{"compound": "methylated a-SiO2 (SiOCH model) with 2.8 Si-CH3 and 1.4 OH per nm²", "system": "inhibitor layer of acetic acid (bound by AcOH + OH* → C2H3O2* + H2O), 1.45 nm² supercell", "method": "rev-vdW-DF2//r2SCAN+rVV10", "remark": "r2SCAN+rVV10 missed its lab check on layers' densities and losses; another form might fill its gaps; one patch of a glass that a learned potential made; the slab may have a lower form", "θ_sat, until sites run out or further molecules gain over 0.6 eV less than the first [molecules per nm²]": 0.7}